When the reaction B-N + H2 → B-H + H-N of one molecule with one B-N bond in a-SiBCN (8 at.% H, Si28B24N54C8H10 supercell) (at a 1.49 Å bond chosen as representative, where the B under attack is bound to 2 N and 1 C and the departing N to 1 B and 2 Si, that N having back bonds at 104° and 129° to the bond) is calculated with transition-state theory on r2SCAN+rVV10 (remark: not checked against measurements; the glass is a bond-switching model; other bonds change too; this glass's gap and easiest reactions may be those of defects; no tunnelling or back reaction), the log10 of the rate constant in s⁻¹ (once the molecule is beside the bond, 400 °C) is -5.0, the log10 of the rate per bond in s⁻¹ (in equilibrium with the gas at 1 bar, 400 °C) is -7.2, the log10 of the rate constant in s⁻¹ (once the molecule is beside the bond, 900 °C) is 1.0 and the log10 of the rate per bond in s⁻¹ (in equilibrium with the gas at 1 bar, 900 °C) is -1.3.

When Al(C2H5)(CH3) on Al-terminated Al3Ti(110) is calculated with rev-vdW-DF2 (remark: some starts fell apart, so it may be short-lived), the net Bader charge on the adsorbate is -0.09 e, the work function change on adsorption (one adsorbate per 1.4 nm²) is 0.08 eV and the highest harmonic wavenumber of the adsorbate is 2994 cm-1.

We ran r2SCAN+rVV10 on MoOCl4/Cu(111), clean surface (not dissociated, surface concentration 1.14E14 cm-2) (remark: this method missed its lab check; at best metastable, as a reacted form is lower in r2SCAN+rVV10) and found that its adsorption energy (negative if bound) is -3.01 eV.

When the reaction RhCp(CO)2(g) + 12 H2O(g) → Rh(s) + 7 CO2(g) + 29/2 H2(g) is calculated with rev-vdW-DF2 (remark: this method missed its lab check, putting depositions too far uphill), the electronic reaction energy is 3.73 eV, the reaction free energy with each gas at 1 bar (200 °C) is -2.80 eV, the reaction free energy with each gas at 1 bar (300 °C) is -3.64 eV and the reaction free energy with each gas at 1 bar (400 °C) is -4.52 eV.

When the reaction N2H4 → NHNH2* + H* (dissociative adsorption) on bare Ru(0001) (1.01 nm² cell) is calculated with r2SCAN+rVV10, the Bader charge of the reacting Ru atom at the transition state is 0.19 e, the Bader charge of the reacting N atom at the transition state is -0.71 e and the Bader charge of the reacting H atom at the transition state is 0.06 e.

We ran r2SCAN + a Boltzmann size-effect model on Al3 Ni1 (Pnma) ((111)-oriented single crystal, current direction [10-1], completely diffuse boundary scattering at the surfaces) (remark: not checked against measurements; its bulk resistivity comes from a calculation that missed its lab check) and found that its thin-film resistivity at 295 K (5 nm thick) is 33.3 μΩ cm, its thin-film resistivity at 295 K (10 nm thick) is 24.3 μΩ cm and its thin-film resistivity at 295 K (20 nm thick) is 19.3 μΩ cm.

We ran r2SCAN on r2SCAN+rVV10 geometries on a freestanding rutile-type TiO2 (P42/mnm) nanosheet with (101) faces and a thickness of 6 cation layers (lateral cell dimensions optimized, as-cut areas used, no adsorbates) (remark: not checked against measurements; these methods wrongly put other TiO2 phases below rutile) and found that its energy relative to the bulk rutile (P42/mnm) phase is 322.1 meV per cation.

We ran optB88-vdW//r2SCAN+rVV10 on bis(cyclopentadienyl)ruthenium adsorbed on a full inhibitor layer of (dimethylamino)trimethylsilane (bound by SiMe3(NMe2) + H* → SiC3H9* + C2H7N; 0.7 per nm²) on methylated amorphous SiO2 with 2.8 Si-CH3/nm² and 1.4 OH/nm² (model of SiOCH) (A = 1.45 nm² per cell) (remark: not checked against measurements; one patch of a glass that a learned potential made; the slab may have a lower form) and found that its molecular adsorption energy (negative if bound) is -0.79 eV.

When interstitial silicon in 2H-tungsten diselenide (P63/mmc) is calculated with HSE06 (remark: a lower state may be missing; this method missed its lab check), the transition level above valence band (+2/0) is 0.70 eV, the transition level below conduction band (+2/0) is 0.82 eV, the transition level above valence band (0/-2) is 0.85 eV and the transition level below conduction band (0/-2) is 0.66 eV.

When wurtzite AlN with 16.7% Sc on the cation sublattice (film orientation (0001), 0% biaxial strain, Al40Sc8N48 simulation cell, one quasi-random structure) is calculated with r2SCAN+rVV10 (remark: this method missed its lab check), the optical permittivity perpendicular to c is 4.59 and the optical permittivity along c is 4.81.

We ran r2SCAN+rVV10 on a surface O atom (bonded to 4 Y; 1.8 Å below the surface's top heavy atom; one of 12 alike) of surface-hydroxylated bixbyite-structured Y2O3(111) bearing 3.1 bridge-bonded OH per nm² and found that its shortest bond length O-Y is 2.23 Å and its longest bond length O-Y is 2.34 Å.

We ran scalar-relativistic r2SCAN on the krypton–tantalum neutral-atom pair in isolation (putative electronic ground state) and found that its energy of the next electron configuration found above the lowest (0.4 Å apart) is 0.30 eV, its energy of the next electron configuration found above the lowest (0.45 Å apart) is 0.96 eV, its energy of the next electron configuration found above the lowest (0.5 Å apart) is 0.03 eV, its energy of the next electron configuration found above the lowest (0.6 Å apart) is 0.57 eV, its energy of the next electron configuration found above the lowest (0.7 Å apart) is 0.56 eV and its energy of the next electron configuration found above the lowest (0.8 Å apart) is 0.71 eV.

When a free-standing (001) film of 6 cation layers cut from antipolar orthorhombic (Pbca) HfO2 (indexed on a 10.0 × 5.2 × 5.0 Å cell, with 2 HF taken up on each face per 52 Å² cell) is calculated with r2SCAN+rVV10 (remark: not checked against measurements), the surface energy (mean of both faces, relative to the crystal and free HF at 0 K) is 0.60 J/m2, the energy relative to the bulk monoclinic (P21/c) phase and free HF at 0 K is 185.2 meV per cation, the energy of the crystal that it was cut from relative to the bulk monoclinic (P21/c) phase is 24.0 meV per cation and the energy change from the bare film (per HF taken up, negative if favorable) is -2.621 eV.

When an O atom (bonded to 1 In and 2 Ga; to 3 Ga without the defect; 3.50 Å from the defect) at an O vacancy (charge 0; the missing O was bonded to 3 Ga; nearest metals Ga at 1.7 Å, Ga at 1.9 Å, Ga at 2.4 Å, Ga at 2.8 Å and Zn at 3.3 Å) in a-InGaZnO4 (cooling rate 3 K/ps) is calculated with HSE06 on r2SCAN geometries (remark: such values missed their lab check; a learned potential made the glass), the quadrupole coupling C_Q of ¹⁷O is 4.93 MHz.

When lone Ti atom on a substrate-free pristine 1H-MoTe2 single layer is calculated with RPBE on r2SCAN+rVV10 geometries (remark: not checked against measurements; a trap on the path costs more to leave; assumes that the spin changes freely), the barrier to pass through the sheet from where it lands is 0.56 eV.

When t-phase ZrO2 (space group P42/nmc) with 3.12 cation% Zn and 3.12 cation% Mo (no applied stress, one SQS realization with cell contents Zr30ZnMoO64) is calculated with r2SCAN+rVV10 (remark: not checked against measurements), the calculated band gap (counting any defect levels) is 2.55 eV.